Calculated properties

1. Nb<sub>5</sub>VAl<sub>2</sub> in I4/mmm: PBEsol atomic volume 16 A^3/atom
2. Fr2HfF6 in P-3m1: r²SCAN-L atomic volume 20 A^3/atom